First-principles data

Q: What does r²SCAN ΔSCF on r²SCAN+rVV10 geometries give for a C atom (in C4H12NO3Si; bonded to N and 3 C) of the adsorbed product of the step O-SiH2(NHtBu)* + O3 → O-SiH(NHtBu)(OOOH)* (earlier: SiH2(NHtBu)2 binds at O-H and loses NHtBu as tBuNH2) on α-cristobalite SiO2(101) with 4.9 single silanols per nm² (coverage 0.61 per nm²) (remark: not checked against measurements; the product may have lower forms)?
A: The core-level C 1s binding-energy shift (relative to C bonded to N and 3 C in gaseous SiH2(NHtBu)2) is 0.22 eV, the initial-state part of the C 1s shift (relative to C bonded to N and 3 C in gaseous SiH2(NHtBu)2) is 0.77 eV and the final-state (screening) part of the C 1s shift (relative to C bonded to N and 3 C in gaseous SiH2(NHtBu)2) is -0.55 eV.

Q: What does HSE06 ΔSCF give for a C atom (bonded to 2 C at 1.64 to 1.65 Å and 1 Si at 1.82 Å; 0.7 Å from the defect's centre; 1.2 Å into the 4H-SiC from the interface) at a Si vacancy (charge -2; 0.7 Å into the 4H-SiC from the interface) in a stack of SiO2 film on (11-20)-oriented 4H-SiC (remark: atoms' shifts narrowly missed their lab check; one small model of the interface; atoms move off their sites; not converged with the cell's size)?
A: The core-level C 1s binding-energy shift (relative to the same atom without the defect) is -1.10 eV.

Q: What does PBEsol ΔSCF on r²SCAN+rVV10 geometries give for a C atom (in C6H17HfN2O; bonded to 3 H and N; one of 2 alike) of the adsorbed product of the step O-Hf(NEtMe)3* + H2O → O-Hf(NEtMe)2(OH)* + HNEtMe (earlier: Hf(NEtMe)4 binds at O-H and loses NEtMe as HNEtMe) on hydroxylated m-ZrO2(-111) slab with 4.5 bridge-bonded OH per nm² of surface (coverage 0.75 per nm²) (remark: not checked against measurements; the product may have lower forms)?
A: The core-level C 1s binding-energy shift (relative to C bonded to 3 H and N in gaseous Hf(NEtMe)4, a mean over 4 such atoms) is -0.38 eV.

Q: What does r²SCAN ΔSCF on r²SCAN+rVV10 geometries give for a C atom (in C4H10AlO; bonded to 3 H and Al) of reacted AlMe2(OiPr) (split into C4H10AlO (on Hf and O) and CH3 (on Hf)) on clean (001)-oriented monoclinic HfO2 surface (coverage 0.95 per nm²) (remark: not checked against measurements; the surface is metastable, as it has a lower form; other products may be lower)?
A: The core-level C 1s binding-energy shift (relative to C bonded to 3 H and Al in gaseous AlMe2(OiPr)) is -0.59 eV, the initial-state part of the C 1s shift (relative to C bonded to 3 H and Al in gaseous AlMe2(OiPr)) is 0.37 eV and the final-state (screening) part of the C 1s shift (relative to C bonded to 3 H and Al in gaseous AlMe2(OiPr)) is -0.96 eV.

Task: estimate the PBEsol ΔSCF on r²SCAN+rVV10 geometries result for a C atom (bonded to 2 H, and to 2 Ir of the surface) of intact adsorbed CH2 on clean Ir(111) surface (coverage 0.98 per nm²) (remark: not checked against measurements; at best metastable, as a reacted form is lower).
Answer: core-level C 1s binding-energy shift (relative to C bonded to 4 H in gaseous CH4, after adding the adsorbate-free surface's work function) -2.02 eV

Q: What does r²SCAN ΔSCF on r²SCAN+rVV10 geometries give for a C atom (bonded to H, 2 C and Ru; C-C 1.42 to 1.43 Å, C-Ru 2.30 Å; one of 5 alike) of intact adsorbed RuCp2 on bare RuAl(110) (coverage 1.00 per nm²) (remark: not checked against measurements; partly dissociated, with a bond stretched by over 18%; at best metastable, as a reacted form is lower)?
A: The core-level C 1s binding-energy shift (relative to C bonded to H, 2 C and Ru in gaseous RuCp2, after adding the adsorbate-free surface's work function) is -0.70 eV, the initial-state part of the C 1s shift (relative to C bonded to H, 2 C and Ru in gaseous RuCp2, after adding the adsorbate-free surface's work function) is 1.67 eV and the final-state (screening) part of the C 1s shift (relative to C bonded to H, 2 C and Ru in gaseous RuCp2, after adding the adsorbate-free surface's work function) is -2.37 eV.

Task: estimate the PBEsol ΔSCF on r²SCAN+rVV10 geometries result for a C atom (in C2H5O; bonded to 2 H, O and C) of reacted EtOH (split into C2H5O (on C) and H (on C)) on unpassivated diamond (100) 2×1 with symmetric dimers (coverage 0.99 per nm²) (remark: not checked against measurements; other products may be lower).
Answer: core-level C 1s binding-energy shift (relative to C bonded to 2 H, O and C in gaseous EtOH) -0.74 eV

Task: estimate the HSE06 ΔSCF on r²SCAN+rVV10 geometries result for a C atom (in C5MoO5; bonded to O and Mo, and to N of the surface; C-O 1.35 Å, C-Mo 2.46 Å, C-surface N 1.33 Å) of reacted Mo(CO)6 (split into C5MoO5 (on N and Si) and CO (on N and Si)) on clean β-Si3N4(0001) surface (coverage 0.67 per nm²) (remark: not checked against measurements; the surface is metastable, as it has a lower form; other products may be lower; less sure, as electrons probably drifted into a level that the hole pulls down).
Answer: core-level C 1s binding-energy shift (relative to C bonded to O and Mo in gaseous hexacarbonylmolybdenum) -1.02 eV